## orthorhombic HfO2(100) on amorphous SiO2, interstitial O (charge 0; 1.3 Å into the amorphous SiO2 from the interface; nearest its centre are O at 0.0 Å, O at 1.4 Å and Si at 1.7 Å) in a stack
PBEsol on HSE06 geometries results
remark: atoms' shifts narrowly missed their lab check; one small model of the interface
mean defect-induced chemical shift of the oxygen 1s binding energy (initial state, 2 atoms at 3.7 Å from the defect centre): 0.01 eV
defect-induced initial-state ΔEB(Si 2p) for one atom at a distance of 3.8 Å from the defect center: 0.06 eV

## gas-phase reaction cyclo[CH(SiI3)CHCHCHCH] → cyclo[C(SiI2)CHCHCHCH] + HI
transition-state theory on ωB97M(2)//PBE0-D3(BJ) with Lindemann falloff results
remark: the same calculation in ωB97M-V missed its lab check on main-group rates
log10(k/s⁻¹) at 300 °C and 100 Pa N₂: -11.9

## tetragonal La₃Cu₄P₄O₂ in I4/mmm, tetragonal, r2SCAN structure
PBEsol + Boltzmann transport with a constant relaxation time results
remark: the same calculation in r2SCAN missed its lab check on Hall coefficients for a constant mean free path; a component's sign depends on the scattering that is assumed; may not be converged; so anisotropic that a polycrystal's value can lie far from the mean
low-field ordinary Hall constant at 295 K for a field applied along the a direction (positive if hole-like): 5.53 ×10⁻¹⁰ m³/C
normal Hall coefficient at 295 K in a weak magnetic field parallel to c (negative for n-type conduction): -1.45 ×10⁻¹⁰ m³/C
orientationally averaged weak-field ordinary Hall coefficient at 295 K: 3.20 ×10⁻¹⁰ m³/C

## Si(001)–SiO₂ interface, O atom (bonded to 2 Si at 1.62 to 1.65 Å with an angle of 137°; 2.2 Å from the defect's centre; 1.9 Å into the amorphous SiO2 from the interface) at a Si dangling bond (backed by three O) with added Cl (charge 0; 2.9 Å into the amorphous SiO2 from the interface) in a stack
PBEsol ΔSCF on HSE06 geometries results
remark: atoms' shifts narrowly missed their lab check; one small model of the interface
O 1s binding energy shift relative to the average inside the defect-free amorphous SiO₂: -0.36 eV
initial-state O 1s CLS vs. the mean line of the defect-free a-SiO₂ interior: 0.29 eV
O 1s final-state shift, referenced to the mean peak position in the interior of the pristine amorphous SiO₂: -0.65 eV

## (101) surface of α-cristobalite SiO₂ with a single-silanol density of 4.9 nm⁻², Mo atom (in C5MoO5; bonded to 5 C, and to O of the surface) of the adsorbed product of the step Mo(CO)6 → Mo(CO)5* + CO, coverage 0.61 per nm²
PBEsol ΔSCF on r2SCAN+rVV10 geometries results
remark: its lab check passed, but had no case like this; its calibration, in a metal, may not carry over; the product may have lower forms; less sure for a transition metal in a compound
molybdenum 3d5/2 ionisation energy referred to the adsorbate-free surface's vacuum level after calibration against a single measured line: 233.79 eV

## low-density amorphous InGaZnO₄ (5.53 g/cm³), Ga atom (bonded to 4 O; 2.41 Å from the defect) at interstitial H (charge -1; as a hydroxyl; nearest metals Ga at 2.4 Å, In at 2.6 Å, In at 2.7 Å, Ga at 2.7 Å and Ga at 2.9 Å)
DFT-r2SCAN results
remark: not checked against measurements; a learned potential made the glass; metals trap two of the electrons, and in HSE06 such forms are almost never as stable as charge +1; without the cell's charged background, about 0.2 eV higher per unit of positive charge; with the core hole its sign may differ
initial-state Ga 1s core-level shift (CLS) from the mean Ga binding energy in the defect-free film: -0.21 eV
defect-induced initial-state shift in the Ga 1s binding energy of the same atom: -0.06 eV

## Ce-doped orthorhombic Pbcn HfO₂ with 6.25% of cation sites doped, stress-free, one quasi-random Hf30Ce2O64 cell
DFT (LDA) results
smallest pseudocubic lattice constant: 4.934 Å
intermediate edge length of the pseudocubic cell: 5.151 Å
pseudocubic long-axis length: 5.606 Å

## two-step thermal ALD of Ru on Ru(0001) with a (DMPD)(EtCp)Ru half-cycle followed by the HCHO half-cycle, doses: 10 Pa for 2 s then 100 Pa for 10 s, with 5 s purges, dmpd: 2,4-dimethylpentadienyl
a mean-field microkinetic model on RPBE//rev-vdW-DF2 (worse than guessing on published processes) results
remark: this model missed its lab check; the model has no sink for the precursor's carbon, so any that stays limits growth; no growth of Ru; that may be false, as this functional puts deposition too far uphill
net areal density of Ru atoms added per cycle at 200 °C: 0.00 atoms/nm²